We ran DFT-LDA on a neutral native As interstitial (Asᵢ) in In₂Al₃PAs₄ (P1, no. 1) (30-atom cell) (remark: doubtful) and found that its M_tot per cell is 0.000 μ_B and its largest single-site spin moment (m_max) is 0.000 μ_B.
We ran HSE06 hybrid DFT on a substitutional Re impurity at the Si site (Re_Si) in cubic barium disilicide (1 in 16) (remark: doubtful) and found that its M_tot per cell is 0.248 μ_B and its largest single-site spin moment (m_max) is 0.033 μ_B.
We ran N12 on a substitutional Na impurity at the Li site (Na_Li) (site 2 of 2) in wurtz-kesterite Li₂CoSnS₄ (1 in 8) and found that its M_tot per cell is 12 μ_B and its largest single-site spin moment (m_max) is 2.193 μ_B.
We ran r2SCAN meta-GGA on a neutral vacancy on the O sublattice (v_O) (site 8 of 8) in HfTi₂VO₈ (Cm, no. 8) (36-atom cell) and found that its M_tot per cell is 5 μ_B and its largest single-site spin moment (m_max) is 1.406 μ_B.
When a neutral vacancy on the Al sublattice (V_Al) in Ga₂Al₃BN₆ (R3, no. 146) (48-atom cell) is calculated with optB88-vdW, the M_tot per cell is 3 μ_B and the largest single-site spin moment (m_max) is 0.494 μ_B.
When a substitutional vanadium impurity at the Ga site in delafossite copper gallium oxide (25% V) is calculated with DFT (PBEsol), the M_tot per cell is 2 μ_B and the largest single-site spin moment (m_max) is 1.806 μ_B.
When a substitutional Re impurity at the Li site (Re_Li) in lithium oxide (Fm-3m, no. 225) (2.5% Re) is calculated with AM05, the M_tot per cell is 1.999 μ_B and the largest single-site spin moment (m_max) is 1.556 μ_B.
When a neutral C interstitial in CrPt6In (P4/mmm) (32-atom cell) is calculated with DFT (PBEsol) (remark: doubtful), the M_tot per cell is 9.882 μ_B.
We ran r²SCAN+rVV10 on a substitutional Pb impurity at the Al site (Pb_Al) (site 1 of 2) in In₄Al₂P₃As₃ (P3m1, no. 156) (1 in 8) (remark: doubtful: the moment doesn't fit the electron count, so bands are partly filled on this k-mesh) and found that its M_tot per cell is 0.713 μ_B and its largest single-site spin moment (m_max) is 0.084 μ_B.
We ran r2SCAN meta-GGA on Zr substituting for Y in Ba2YOsO6 (Fm-3m) (1 in 4) (remark: not the ground state) and found that its M_tot per cell is 11 μ_B.
When Br substituting for S (next to 1 Mg and 3 Y) in Mg2Y3CrS8 (R-3m) (1 in 16) is calculated with optB86b-vdW, the M_tot per cell is 7 μ_B and the largest single-site spin moment (m_max) is 3.330 μ_B.
We ran DFT (PBEsol) on Re substituting for In in InN (F-43m) (1 in 16) (remark: doubtful: the moment doesn't fit the electron count, so bands are partly filled on this k-mesh) and found that its M_tot per cell is 0.963 μ_B and its largest single-site spin moment (m_max) is 0.474 μ_B.
We ran DFT (PBEsol) on a substitutional Ge impurity at the Al site (Ge_Al) (next to 3 P and 1 Sb) in Al₅PAsSb₃ (R3m, no. 160) (1 in 20) (remark: doubtful: the moment doesn't fit the electron count, so bands are partly filled on this k-mesh) and found that its M_tot per cell is 0.556 μ_B and its largest single-site spin moment (m_max) is 0.089 μ_B.
We ran DFT-LDA on neutral interstitial Li (Liᵢ) in Na₂PdO₃ (C2/m, no. 12) (36-atom cell) and found that its M_tot per cell is 0.999 μ_B and its largest single-site spin moment (m_max) is 0.487 μ_B.
When a neutral vacancy on the Sb sublattice (V_Sb) in Cs₂SnSb₂ (C2/c, no. 15) (30-atom cell) is calculated with mTASK, the M_tot per cell is 1 μ_B and the largest single-site spin moment (m_max) is 0.174 μ_B.
We ran N12 on a neutral vacancy on the Ge sublattice (V_Ge) in SnGeSi₂O₈ (P2/m, no. 10) (48-atom cell) and found that its M_tot per cell is 3.998 μ_B and its largest single-site spin moment (m_max) is 0.615 μ_B.
We ran r²SCAN+rVV10 on S substituting for O (site 3 of 4) in TiVO4 (P-1) (1 in 24) and found that its M_tot per cell is 6 μ_B and its largest single-site spin moment (m_max) is 0.783 μ_B.
When a substitutional Ge impurity at the P site (Ge_P) in PbBiPO₅ (P-1, no. 2) (1 in 6) is calculated with DFT (PBEsol), the M_tot per cell is 1 μ_B and the largest single-site spin moment (m_max) is 0.170 μ_B.
When a substitutional P impurity at the S site (P_S) (site 2 of 2) in Rb₂Ag₂GeS₄ (C2/c, no. 15) (1 in 16) is calculated with r2SCAN meta-GGA, the M_tot per cell is 1 μ_B and the largest single-site spin moment (m_max) is 0.324 μ_B.
We ran mBJ on a substitutional Bi impurity at the Cu site (Bi_Cu) in delafossite ScCuO₂ (R-3m, no. 166) (1 in 7) and found that its M_tot per cell is 2 μ_B.
When a substitutional Gd impurity at the Ca site (Gd_Ca) in Ca₂Ru₂O₇ (I4₁/amd, no. 141) (1 in 8) is calculated with HSE06 hybrid DFT (remark: doubtful: the run may have ended in a false, metastable or unconverged electronic or spin state), the M_tot per cell is 4 μ_B.
We ran DFT (PBEsol) on a substitutional Mn impurity at the Cu site (Mn_Cu) (site 2 of 2) in enargite-type copper selenophosphate (1 in 12) (remark: doubtful: the moment doesn't fit the electron count, so bands are partly filled on this k-mesh) and found that its M_tot per cell is 4.222 μ_B and its largest single-site spin moment (m_max) is 3.706 μ_B.
When a substitutional Co impurity at the Si site (Co_Si) in K2NiF4-type dicalcium silicate (I4/mmm, no. 139) (1 in 5) is calculated with HLE17, the M_tot per cell is 2.999 μ_B and the largest single-site spin moment (m_max) is 2.300 μ_B.
We ran HSEsol on a substitutional Mg impurity at the In site (Mg_In) (next to 1 P and 3 Sb) in In₂Al₃P₃Sb₂ (R3m, no. 160) (1 in 8) (remark: doubtful) and found that its M_tot per cell is 0.000 μ_B and its largest single-site spin moment (m_max) is 0.000 μ_B.